{"formula": "monoclinic hafnium(IV) oxide", "case": "C_O-Ba_Hf complex, charge +1, spin 1/2, on the O site with 3 Hf at a mean 2.08 Å, about C1 symmetry, nucleus: O with 1 C at 1.40 Å and 3 Hf at 2.23 to 2.40 Å, 1.4 Å from the atom with the most spin", "xc": "PBEsol on HSE06 geometries", "remark": "this charge is never the stable one", "a_iso(¹⁷O) [MHz]": -10.3, "¹⁷O dipolar hyperfine coupling T (A∥ = a_iso + 2T) [MHz]": -17.2, "electric quadrupole interaction constant eQV_zz/h of O-17 [MHz]": -6.22, "Voronoi atomic spin population ρ [electrons]": 0.104}